Simulation summary

When an added Au atom in a-Si₃N₄ (q = +2 e, Fermi level in mid-gap, arithmetic mean over the global-minimum sites of the cells) is calculated with DD-PBE0 on r²SCAN geometries (remark: not checked against measurements; a learned potential made the glass; charge or spin leaves the guest in some cells; the guest binds to a flaw of the glass in some cells), the solution energy with a gas-phase Au atom as reference is 1.13 eV.
When Ta at the Zr position paired with an O self-interstitial (Ta(Zr)–Oᵢ) in baddeleyite (O₂Zr) (charge 0, spin 1/2, about C1 symmetry, nucleus: Zr with 8 O at 2.08 to 2.36 Å, 2.11 Å from the atom with the most spin) is calculated with r²SCAN on HSE06 geometries (remark: this charge is never the stable one; the isotropic part is numerically unsure by about 3 MHz; the isotropic part lacks core polarization; in a test radical the isotropic part was over 25% off the all-electron value), the a_iso(⁹¹Zr) is 14.4 MHz.
When an O atom (bonded to C; one of 2 alike) of intact adsorbed Mo(CO)6 on bare AlN(10-10) (coverage 1.08 per nm²) is calculated with PBEsol ΔSCF on r²SCAN+rVV10 geometries (remark: not checked against measurements; a bond of the surface opens), the ΔE_B(O 1s) vs. O bonded to C in gas-phase molybdenum hexacarbonyl is -2.60 eV.
We ran ωB97X-D3(BJ) on gaseous Cr(CO)4(SMe2)⁺ (doublet, cation of: tetracarbonyl(dimethyl sulfide)chromium) (remark: a ground state's spin is unsure) and found that its largest carbon–chromium–sulfur bond angle is 170 degrees.
When F at the O position paired with F at the O position (FO–FO) in ferroelectric orthorhombic HfO₂ (charge +1, spin 1/2, on the O site with 3 Hf at a mean 2.10 Å and the O site with 3 Hf at a mean 2.10 Å, about C1 symmetry, nucleus: F with 3 Hf at 2.17 to 2.34 Å, part of the defect, 2.17 Å from the atom with the most spin) is calculated with HSE06 (remark: this charge is never the stable one; the electron may be partly the host's own; in a test radical the isotropic part was over 25% off the all-electron value), the ¹⁹F isotropic hfc constant is 11.9 MHz and the anisotropic hf coupling A_aniso of ¹⁹F (A∥ = A_iso + 2A_aniso) is 4.74 MHz.
We ran optB88-vdW//rev-vdW-DF2 on SiH adsorbed on Pt(111) (remark: the same calculation in rev-vdW-DF2 missed its lab check) and found that its formation energy (reference species: SiH₄(g), H₂(g)) is -2.17 eV.
We ran RPBE//r²SCAN+rVV10 on the reaction SiH4(g) + H* → SiH3* + H2(g) (exchange with a surface group; the molecule's Si atom gives one of its own H atoms to the leaving group, and takes the surface's) at a surface Si atom on hydrogen-covered 4H-SiC(0001) (periodic surface cell, 0.98 nm²) (remark: not checked against measurements) and found that its E_a from the adsorbed state is 2.26 eV, its ΔE‡ measured from the infinitely separated reactants is 2.32 eV and its energetic span δE, max(E_j − E_i) with state j after state i, desorption included is 2.32 eV.
When a V_O–H complex near the Si(001)/HfO₂ interface (6.5 Å inside the amorphous HfO₂ layer from interface 1, the top (001) Si face) is calculated with HISS (remark: one site in one model; a lower structure may be missing; not checked against measurements), the energy gained on binding a free hydrogen atom when the Fermi level lies at silicon mid-gap is 3.41 eV.
We ran rev-vdW-DF2 on the band of the bend of OH bonded to two Zn (mixed with the twist of SiH2 bonded to two O; one mode per cell) at the reacting site after the step O-H* + O-SiH2(NHtBu)* → (O)2SiH2* + tBuNH2 (earlier: SiH2(NHtBu)2 binds at O-H and loses NHtBu as tBuNH2) on amorphous InGaZnO4 with 6.9 OH per nm² (1.2 nm² cell) (remark: not checked against measurements; one small patch, and a learned potential made the glass; the product may have lower forms) and found that its I_IR per cell (E ⊥ surface) is 4.2 km/mol.
When an O atom (bonded to 2 In and 2 Zn; 3.20 Å from the defect) at interstitial H (charge +1; as a hydroxyl; nearest metals Zn at 2.5 Å, Zn at 2.5 Å, In at 2.7 Å, In at 2.7 Å and In at 2.8 Å) in amorphous In-Zn oxide (In:Zn = 5:1) is calculated with r2SCAN (remark: not checked against measurements; a learned potential made the glass; without the cell's charged background, about 0.2 eV higher per unit of positive charge; with the core hole its sign may differ), the initial-state contribution to the O 1s binding energy shift from the average over O atoms in the defect-free film is 0.55 eV and the O 1s BE shift (initial state only, same atom, defective minus pristine) is 0.03 eV.
When the gas-phase protolysis WO2Cl2 + (CH3)2NNH2 → WO2(CH3N(CH3)NH)Cl + HCl is calculated with transition-state theory with Eckart tunneling on ωB97M-V//ωB97X-D3(BJ) (remark: this method missed its lab check on rates), the common logarithm of the limiting high-pressure reaction probability per collision at 100 °C is -7.6, the common logarithm of the limiting high-pressure reaction probability per collision at 200 °C is -7.3, the common logarithm of the limiting high-pressure reaction probability per collision at 300 °C is -7.1 and the common logarithm of the limiting high-pressure reaction probability per collision at 400 °C is -7.0.
We ran r2SCAN on an O vacancy close to the SiO₂/Si₀.₇₅Ge₀.₂₅(001) interface, with unstrained Si₀.₇₅Ge₀.₂₅ (in a-SiO₂, 0.0 Å from interface 1, site bonded to 2 Si, E_F at the Si₀.₇₅Ge₀.₂₅ VBM, referenced to molecular O₂) (remark: one site in one model; not checked against measurements) and found that its formation energy (q = 0) is 4.67 eV.
When the band of the rock of CH3 bonded to N (the 2nd highest in wavenumber of 3 such; 4 modes per cell) at the reacting site after the step Hf(NMe2)4 → Hf(NMe2)3* + NMe2* on bare Al(111) (1.1 nm² cell) is calculated with r²SCAN+rVV10 (remark: such values missed their lab check in r2SCAN+rVV10; the product may have lower forms), the position of the band's lowest-lying mode in the harmonic approximation is 1138 cm^-1 and the harmonic vibrational frequency of the band's highest mode is 1158 cm^-1.
We ran r2SCAN on Zr migration by the vacancy mechanism in Ta in Im-3m (path: the lowest for long-range travel, on Ta's site, paired with a vacancy of Ta) (remark: the same calculation in PBEsol missed its lab check) and found that its lowest principal value of the migration dipole tensor, P_saddle − ⟨P_ground⟩ with the ground state averaged over its orientations (positive when it dilates the lattice) is -0.7 eV, its intermediate principal value of the saddle-point elastic dipole tensor relative to the orientation-averaged ground state (positive = expansive) is 0.4 eV and its largest principal value of the saddle-point elastic dipole tensor relative to the orientationally averaged ground-state dipole tensor (positive for lattice expansion) is 2.4 eV.
When gaseous Hf(SH)3 (name: tris(sulfanyl)hafnium) is calculated with G0W0@ωB97X-D3(BJ)//ωB97X-D3(BJ) (remark: not checked against measurements), the E_B of occupied level 1 (numbered from the HOMO, degenerate levels grouped) is 7.4 eV, the E_B of occupied level 2 (numbered from the HOMO, degenerate levels grouped) is 10.3 eV, the E_B of occupied level 3 (numbered from the HOMO, degenerate levels grouped) is 11.0 eV, the E_B of occupied level 4 (numbered from the HOMO, degenerate levels grouped) is 12.0 eV, the E_B of occupied level 5 (numbered from the HOMO, degenerate levels grouped) is 14.2 eV and the E_B of occupied level 6 (numbered from the HOMO, degenerate levels grouped) is 22.1 eV.
When a shorted capacitor of polar (Pca21) Hf0.5Zr0.5O2 (001) between Ti-ended TiN(111) electrodes (8 cation planes thick, ordered alloy, rock-salt TiN strained to fit the film, abrupt single-domain model, polarization counted from cubic fluorite, with Zr in place of all the outermost cations at its top interface, polarized toward the top interface, at the interface that the polarization points toward) is calculated with r²SCAN+rVV10 (remark: not checked against measurements; the film reconstructed here), the areal density of O(film)–Ti(electrode) contacts is 22.7 per nm², the minimum distance between O in the film and Ti in the electrode is 2.01 Å, the ⟨d⟩ of O(film)–Ti(electrode) contacts is 2.16 Å, the areal density of Zr(film)–Ti(electrode) contacts is 24.0 per nm², the minimum distance between Zr in the film and Ti in the electrode is 2.72 Å and the ⟨d⟩ of Zr(film)–Ti(electrode) contacts is 3.23 Å.